| Formula | System | Functional | Remark | Reaction energy of the ligand's uptake [eV] |
|---|---|---|---|---|
| HfF4(100) | reaction HfCl* + F* + HCl(g) → HfCl2* + HF(g) at a top Hf atom (originally bonded to 6 F), surface area of 1.52 nm² per cell | RPBE//r2SCAN+rVV10 | not checked against measurements; a state may be metastable | 0.61 |
| bare α-Al2O3(0001) | reaction Al(acac)2* + Hacac(g) → Al(acac)3* + H* (on O) at a top Al atom (originally bonded to 3 O), 1.37 nm² cell | rev-vdW-DF2//r2SCAN+rVV10 | not checked against measurements; a state may be metastable; crowded by its periodic images | -1.81 |